Calculated properties

r2SCAN+rVV10 with HSE06 band edges gives ZnAl2Te4(100) (I-4) on a CuInSe2(110) (I-42d) substrate a ΔE_v (film relative to the substrate) of -1.05 eV and a ΔE_c (film relative to the substrate) of 0.41 eV.